Crystal, Symmetry, Case, Method, Density of states N(E) averaged over approximately E_F ± 0.2 eV [states/eV per atom]
As1 Ga1 In1 N1, Pm, -0.5% uniaxial strain along [010], PBE+D4, 0.109